DFT results

the reaction HCOOH* → CHOH* + O* on Ru(10-15) precovered with 1.2 dmbd per nm², 1.69 nm² cell, dmbd: 2,3-dimethylbutadiene by rev-vdW-DF2 => transition-state O–C bond length for the bond being broken 1.90 angstrom, imaginary frequency of the transition state (magnitude, rigid slab) 333 cm⁻¹, net atomic Bader charges summed over the adsorbate in the transition state -0.70 e, ΔE_ZPE‡ for the forward reaction -0.07 eV